First-principles data

antiperovskite La3InN, +4.5% equibiaxial strain in (001), other strain components zero | PET-OMat-S (machine-learned potential) | strain energy per atom 47.68 meV per atom | mean in-plane normal stress in the tension-positive convention 5.628 GPa
Co1 Pd5 Pt1 [No. 160] | EAM (force field) | bulk modulus K 218 GPa
Co1 F6 Tl1 [No. 148] | PBEsol+SOC | net magnetization 0.5 μB/atom
C7 Si5 Ta2 [No. 160] | PET-OMat-S (machine-learned potential) | frequency of the lowest Γ-point optical mode (negative values denote imaginary frequencies) 46.63 cm-1
Al1 Ge1 Zr1 [No. 63] | PET-OMat-S (machine-learned potential) | bulk modulus K 103 GPa
RhAgF6 [R-3] | PBEsol | net magnetization 0.2 μB/atom
Ba2 I1 K1 O6 [No. 148], ε_[11-20] = -0.8%, uniaxial | HSE06 | volume per atom 16 Å3/atom
CrSeBr [C2/m], spins parallel | LDA+U | volume per atom 22 Å3/atom
Al1 Cu1 Zr2 [No. 123] | SOGGA | bulk modulus K 120 GPa
As1 S4 Sc4 [No. 12] | PBEsol | mean density of states in a window of roughly ±0.2 eV centred on E_F 0.247 states/eV per atom
O6 Os1 Pb2 Zn1 [No. 87] | LDA (remark: doubtful: it includes the strain energy of another functional's geometry) | heat of formation -1.4 eV/atom
Cd2 Hg1 Te5 Zn2 [No. 119] | PET-MAD-S 1.6+D3(BJ) (machine-learned potential) | bulk modulus K 44 GPa
Cd1 Hg4 Te5 [No. 82] | r2SCAN | modulus of rigidity (Hill average) 13.74 GPa | E_Hill 37.00 GPa | single-crystal elastic constant C11 54.99 GPa | single-crystal elastic constant C12 30.51 GPa | single-crystal elastic constant C13 34.88 GPa | single-crystal elastic constant C33 50.59 GPa [observed: Hg0.8Cd0.2Te (alloy, F-43m): Young's modulus = 48.1 GPa (single crystal, (111) face, Bridgman-grown)]
Ag1 B1 C4 N4 [No. 215], at a pressure of 1.5 GPa | TASK | effective mass of electrons 2.82 m_0
Cu4 La1 Mg2 Sm1 [No. 187], ε_[0001] = +1%, uniaxial | optB88-vdW+U | mean density of states in a window of roughly ±0.2 eV centred on E_F 1.355 states/eV per atom | spin polarization ratio near the Fermi energy 56.16 % | maximum local spin moment 5.435 μ_B
In3 Te8 Y3 Zr1 [No. 166] | PBEsol | volume per atom 33 Å3/atom
Co5 Lu1 [No. 191] | PET-OMat-S (machine-learned potential) | frequency of the lowest Γ-point optical mode (negative values denote imaginary frequencies) 69.55 cm-1
B1 Ga1 N2 [No. 156], +2% equibiaxial strain in (0001), other strain components zero | MACE-MPA-0 (machine-learned potential) | strain energy per atom 9.684 meV per atom | mean in-plane normal stress in the tension-positive convention 8.645 GPa
Br2 Cl2 Cs1 Lu1 [No. 160], at a pressure of 0.5 GPa | AM05 | direction-averaged hole mass m_h (harmonic mean) 2.090 m_0
Al6 Ta1 V1 [No. 65], -2% (010) biaxial strain | r2SCAN | unit cell dimension a 5.257 Å | b-axis length 16.17 Å | unit-cell parameter c 8.213 Å | crystal density 5.619 g/cm³ | mean nearest-neighbor separation 2.621 Å | minimum first-shell coordination distance d_min of V 2.629 Å
C1 N3 Ti2 Zr2 [No. 160], uniaxially strained by +2.4% along [0001], zero transverse strain | v2-sregTM | mean density of states in a window of roughly ±0.2 eV centred on E_F 0.358 states/eV per atom
Al5N3As2 [C2] | HSE06 (remark: doubtful) | direction-averaged hole mass m_h (harmonic mean) 1.209 m_0
Hf1 O4 Pt1 [No. 109] | MACE-MPA-0 (machine-learned potential) | modulus of rigidity (Hill average) 64.88 GPa | E_Hill 175.8 GPa | single-crystal elastic constant C11 368.0 GPa | single-crystal elastic constant C12 45.66 GPa | single-crystal elastic constant C13 165.4 GPa | single-crystal elastic constant C33 352.4 GPa
Ni1 P1 Sb1 Zr2 [No. 194], using the Zr2NiAsP cell parameters | PBEsol (remark: doubtful) | mean density of states in a window of roughly ±0.2 eV centred on E_F 0.330 states/eV per atom